DFT results

Task: estimate the BSE on r2SCAN result for X2 phase Y2SiO5.
Answer: linear dichroism in O K-edge XAS 1.34 Mb and BSE depth of the lowest-energy O K-edge XAS peak below the CBM 1.0 eV